Calculated properties

Crystal; Case; Theory; Remark; Shortest Co-N distance from the antisite atom [Å]; Shortest Co-Co distance from the antisite atom [Å]; Shortest Co-Si distance from the antisite atom [Å]; Shortest Co-Ti distance from the antisite atom [Å]; Bader charge of the Co antisite atom [e]; Hirshfeld magnetic moment of the Co antisite atom [μB]
substitutional Co on Si sites at the CoSi(001)/TiN(111) interface (B20 CoSi, N-terminated TiN); most stable site, one antisite atom per 1.15 nm², matched at 6:15 surface cells, rotated by 0°, TiN strained by 1.5% and -2.4%; DFT-r2SCAN; "an idealized interface, with no sites tried inside the TiN; the host has moments that may be an artifact; the interface was relaxed in a higher electronic state"; 1.92; 2.39; 2.49; 2.62; 0.52; 1.71